## ZrS2Br2 [C2/m]
r2SCAN+D3(BJ)-ATM results
heat of formation: -1.53 eV/atom

## LiCaBr₃ [R3c]
r²SCAN results
heat of formation: -2.18 eV/atom

## W₂V₂CN₃ [Pm]
HSE results
remark: doubtful: it includes the strain energy of another functional's geometry
heat of formation: -0.46 eV/atom

## gallium monoarsenide [P6₃/mmc]
GGA-PBEsol results
heat of formation: -0.02 eV/atom
expt.: GaAs (F-43m): formation enthalpy -17.7 kcal/mol (298 K)

## Ag2GaBS4 [I-4]
PET-OMAD-S (machine-learned potential) results
heat of formation: -0.41 eV/atom

## PdCd₂ [I4/mcm]
mBEEF results
remark: doubtful: it includes the strain energy of another functional's geometry
heat of formation: -0.28 eV/atom

## rubidium cyanamide [C2/m]
r²SCAN results
heat of formation: -0.61 eV/atom

## Sr₃OTe₂ [P3̄m1]
SevenNet-0 (machine-learned potential) results
heat of formation: -1.89 eV/atom

## Ga4PAs2Bi [Amm2]
DFT-LDA results
heat of formation: -0.20 eV/atom

## BaZrSiO₅ [C2/c]
vdW-DF results
heat of formation: -3.31 eV/atom

## Mg₃Zn₄Se₇ [R3]
DFT-LDA results
remark: doubtful: it includes the strain energy of another functional's geometry
heat of formation: -0.88 eV/atom

## InGa5Se6 [Cm]
rVV10 results
heat of formation: -0.53 eV/atom

## TaWMo₂ [C2/m]
SevenNet-0 (machine-learned potential) results
heat of formation: -0.17 eV/atom

## Mg₂RhIn₃ [R3̄m]
GGA-PBEsol results
heat of formation: -0.15 eV/atom

## CsSbTe₂ [R3m]
r²SCAN results
heat of formation: -0.61 eV/atom

## YGaAl₂N₄ [Pmm2]
HSE results
heat of formation: -1.13 eV/atom

## Ga₈P₇As [P3m1]
r²SCAN results
heat of formation: -0.50 eV/atom

## Si₂CGe [Fmm2]
HSE results
remark: doubtful: it includes the strain energy of another functional's geometry
heat of formation: 0.37 eV/atom

## Ge3Sc2Se2Te4 [R3m]
optPBE-vdW results
heat of formation: -0.63 eV/atom

## Ag4TiTeS3 [Cm]
HSE results
heat of formation: -0.54 eV/atom

## Pb₂AlNbO₆ [Pmm2]
HSE results
heat of formation: -2.15 eV/atom

## BaMgAuAg [R3m]
DFT-LDA results
heat of formation: -0.47 eV/atom

## Ca2LaSe3 [Immm]
GGA-PBEsol results
heat of formation: -1.99 eV/atom

## ScZn₃InO₆ [R3m]
r²SCAN results
heat of formation: -2.12 eV/atom